DFT results

MgBa5 (P4/mmm, tetragonal), (1 1 0) facet, slab thickness = 9.2 Å by HISS (remark: doubtful: it includes the strain energy of another functional's geometry) -> γ_surf 0.31 J m-2
Cu2AgPt (R-3m, rhombohedral), (11-20) facet, slab thickness = 6.8 Å by GGA-PBEsol -> γ_surf 1.75 J m-2
ZnVSrF6 (P312, trigonal), (11-20) facet, slab thickness = 5.4 Å by r2SCAN+rVV10 (remark: doubtful: it includes the strain energy of another functional's geometry) -> γ_surf 0.71 J m-2
CsClF6 (R-3m, rhombohedral), (11-20) facet, slab thickness = 8.6 Å by SG4 (remark: doubtful: it includes the strain energy of another functional's geometry) -> γ_surf 0.05 J m-2
AuCu5 (Cmmm), (010) surface, 11.0 Å film by r2SCAN+D3(BJ)+SOC (remark: doubtful: it includes the strain energy of another functional's geometry) -> γ_surf 2.33 J m-2
ZnCaSbH (R3m, rhombohedral), (11-20) facet, slab thickness = 6.4 Å by HSE06 -> γ_surf 0.50 J m-2
PtRh2Ru (P4mm, tetragonal), (1 1 0) facet, slab thickness = 7.6 Å by LDA (remark: doubtful: it includes the strain energy of another functional's geometry) -> γ_surf 3.22 J m-2
PbCsCl2Br (P4/mbm, tetragonal), (1 0 1) facet, slab thickness = 9.4 Å by SCAN+rVV10 (remark: doubtful: it includes the strain energy of another functional's geometry) -> γ_surf 0.23 J m-2
hafnium diantimonide (HfSb2) (Pnnm, orthorhombic), (0 1 0) facet, slab thickness = 11.2 Å by r²SCAN -> γ_surf 0.88 J m-2
NiTaP (Pnma, orthorhombic), (1 0 0) facet, slab thickness = 9.1 Å by r²SCAN -> γ_surf 2.56 J m-2
PdMo2Hf3 (Cmmm, orthorhombic), (0 1 0) facet, slab thickness = 20.6 Å by TM (remark: doubtful: it includes the strain energy of another functional's geometry) -> γ_surf 2.89 J m-2
Ta3Te4 (P63/m), (0001) surface, 7.1 Å film by GGA-PBEsol -> γ_surf 0.94 J m-2
GaZr4Si (P4/mcc, tetragonal), (1 0 1) facet, slab thickness = 4.1 Å by SevenNet-0 (machine-learned potential) -> γ_surf 1.67 J m-2
Au6GeBi2 (P-3m1), (0001) surface, 17.4 Å film by GGA-PBEsol -> γ_surf 0.77 J m-2
Mo3TaC2N2 (P-6m2, hexagonal), (11-20) facet, slab thickness = 5.8 Å by HSE06 (remark: doubtful: it includes the strain energy of another functional's geometry) -> γ_surf 3.10 J m-2
Rh5Ti4Sc (P4/mmm, tetragonal), (1 0 1) facet, slab thickness = 11.7 Å by HSE06 (remark: doubtful: it includes the strain energy of another functional's geometry) -> γ_surf 2.07 J m-2